{"compound": "bare Cu(111)", "system": "reaction [C5HF6O2]* + HfCl4 → Cl* + [C5HF6O2]HfCl3* at a full inhibitor layer of hexafluoroacetylacetone (enol) (bound by Hhfac → C5HO2F6* + ½ H2; 2.7 per nm²), 1.48 nm² cell, gas at 10 Pa", "method": "transition-state theory on r2SCAN+rVV10", "remark": "not checked against measurements; a higher saddle may lie on the way; from a constrained structure, not a true saddle; the top may be a constrained point on the way into the layer; with estimated vibrations", "log10 of the pre-exponential factor for the reaction from the adsorbed state in s⁻¹ at 250 °C": 12.7, "decadic logarithm of the rate coefficient in s⁻¹ for reaction out of the adsorbed state at 250 °C": 7.1, "log10 of the reaction probability at 250 °C": -6.2}